First-principles data

amorphous (Hf0.76Si0.24)O2 by r²SCAN (remark: a learned potential made the glass) -> zero-frequency dielectric constant 14.7
amorphous Zn-Sn-Ga-O (cation ratio Zn:Sn:Ga = 50:38:12) by r²SCAN (remark: a learned potential made the glass) -> zero-frequency dielectric constant 13.9
amorphous Al-doped Ta2O5 (10 cation % Al) by r²SCAN (remark: a learned potential made the glass) -> zero-frequency dielectric constant 17.4
amorphous Ta-Si-Sr-O (cation ratio Ta:Si:Sr = 67:25:8) by r²SCAN (remark: a learned potential made the glass) -> zero-frequency dielectric constant 13.2
amorphous Si/In-doped SnO2 (15 cation % Si and 5 cation % In) by r²SCAN (remark: a learned potential made the glass) -> zero-frequency dielectric constant 12.5
amorphous Si:H (49 at.% H, density 1.720 g/cm³) by r²SCAN (remark: a learned potential made the glass) -> zero-frequency dielectric constant 8.22
amorphous Y-Si-O (cation ratio Y:Si = 60:40) by r²SCAN (remark: a learned potential made the glass) -> zero-frequency dielectric constant 13.0
amorphous Ge40Se46S14 by r²SCAN (remark: a learned potential made the glass) -> zero-frequency dielectric constant 11.6
amorphous Al62Hf24Mg14 oxide by r²SCAN (remark: a learned potential made the glass) -> zero-frequency dielectric constant 10.8
amorphous germanium-arsenic-selenium-sulfur (17 at.% Ge, 22 at.% As, 24 at.% Se and 37 at.% S) by r²SCAN (remark: a learned potential made the glass) -> zero-frequency dielectric constant 8.01
amorphous Zn-Si-Sn-In-O (cation ratio Zn:Si:Sn:In = 35:29:22:14) by r²SCAN (remark: a learned potential made the glass) -> zero-frequency dielectric constant 10.9
amorphous Al23.3Y20.6O36.4N19.6 by r²SCAN (remark: a learned potential made the glass) -> zero-frequency dielectric constant 14.7
amorphous Si:H (24 at.% H, density 2.041 g/cm³) by r²SCAN (remark: a learned potential made the glass) -> zero-frequency dielectric constant 10.9
amorphous La-Hf-O (cation ratio La:Hf = 69:31) by r²SCAN (remark: a learned potential made the glass) -> zero-frequency dielectric constant 23.5
amorphous germanium-arsenic-tellurium-selenium (24 at.% Ge, 41 at.% As, 27 at.% Te and 8 at.% Se) by r²SCAN (remark: a learned potential made the glass) -> zero-frequency dielectric constant 19.5
amorphous Zr-Ti-Ta-Si-O (cation ratio Zr:Ti:Ta:Si = 50:21:19:10) by r²SCAN (remark: a learned potential made the glass) -> zero-frequency dielectric constant 19.5
amorphous Ti-Zr-La-O (cation ratio Ti:Zr:La = 38:33:29) by r²SCAN (remark: a learned potential made the glass) -> zero-frequency dielectric constant 23.9
amorphous Al-Si-Ca-O (cation ratio Al:Si:Ca = 71:15:14) by r²SCAN (remark: a learned potential made the glass) -> zero-frequency dielectric constant 8.20
amorphous Sn-Si-In-O (cation ratio Sn:Si:In = 69:23:8) by r²SCAN (remark: a learned potential made the glass) -> zero-frequency dielectric constant 11.4
amorphous Si25.4Sr10.3B7.3O26.2N30.7 by r²SCAN (remark: a learned potential made the glass) -> zero-frequency dielectric constant 8.68
amorphous Sn-Zn-Al-Zr-O (cation ratio Sn:Zn:Al:Zr = 39:25:24:12) by r²SCAN (remark: a learned potential made the glass) -> zero-frequency dielectric constant 14.0
amorphous silicon-selenium (48 at.% Si and 52 at.% Se) by r²SCAN (remark: a learned potential made the glass) -> zero-frequency dielectric constant 7.90
amorphous Nb-Ti-Al-Si-O (cation ratio Nb:Ti:Al:Si = 62:20:11:7) by r²SCAN (remark: a learned potential made the glass) -> zero-frequency dielectric constant 23.2
amorphous germanium-arsenic-tellurium (32 at.% Ge, 13 at.% As and 55 at.% Te) by r²SCAN (remark: a learned potential made the glass) -> zero-frequency dielectric constant 23.1
amorphous Al/Mg-doped HfO2 (15 cation % Al and 8 cation % Mg) by r²SCAN (remark: a learned potential made the glass) -> zero-frequency dielectric constant 17.6
amorphous In-Zn-Si-O (cation ratio In:Zn:Si = 65:25:10) by r²SCAN (remark: a learned potential made the glass) -> zero-frequency dielectric constant 13.7
amorphous Al-Si-Hf-O (cation ratio Al:Si:Hf = 42:38:20) by r²SCAN (remark: a learned potential made the glass) -> zero-frequency dielectric constant 7.68
amorphous (Al0.62La0.38)2O3 by r²SCAN (remark: a learned potential made the glass) -> zero-frequency dielectric constant 14.2
amorphous Mg-doped HfO2 (13 cation % Mg) by r²SCAN (remark: a learned potential made the glass) -> zero-frequency dielectric constant 19.6
amorphous In-Ge-Ga-O (cation ratio In:Ge:Ga = 62:26:12) by r²SCAN (remark: a learned potential made the glass) -> zero-frequency dielectric constant 13.2
amorphous Al-Si-B-O (cation ratio Al:Si:B = 60:28:12) by r²SCAN (remark: a learned potential made the glass) -> zero-frequency dielectric constant 6.53
amorphous Si-B-Na-O (cation ratio Si:B:Na = 50:25:25) by r²SCAN (remark: a learned potential made the glass) -> zero-frequency dielectric constant 4.86